Within HISS, Sr2MgZn (P4/mmm) (+3.38% shear strain between [100] and [001]) (remark: without LO-TO splitting) is found to have a highest Γ-point phonon frequency of 168 cm^-1.
AgPdYCa (F-43m) was studied in MACE-MPA-0 (machine-learned potential) (remark: without LO-TO splitting), where its highest Γ-point phonon frequency equals 166 cm^-1.
Within HSE06, InGa2Sn (Fm-3m) (remark: without LO-TO splitting) is found to have a highest Γ-point phonon frequency of 102 cm^-1.
As4Se3 (R-3m) (+0.75% uniaxial strain along [1-100]) was studied in rev-vdW-DF2 (remark: without LO-TO splitting), where its highest Γ-point phonon frequency equals 259 cm^-1.
wurtzite MgTe (+3% [11-20]/[0001] shear strain) was studied in PBEsol (remark: without LO-TO splitting), where its highest Γ-point phonon frequency equals 261 cm^-1.
Ga5Al2P3Sb4 (R3m) (-3% biaxial strain in the (0001) plane) was studied in r2SCAN (remark: without LO-TO splitting), where its highest Γ-point phonon frequency equals 446 cm^-1.
ordered PbSbO2Br0.5Cl0.5 (Amm2) (ε_[001] = -0.8%, uniaxial) was studied in PBEsol (remark: without LO-TO splitting), where its highest Γ-point phonon frequency equals 548 cm^-1.
ordered In0.4Ga0.4Al0.2As (R3m) was studied in PET-OMat-S (machine-learned potential) (remark: without LO-TO splitting), where its highest Γ-point phonon frequency equals 348 cm^-1.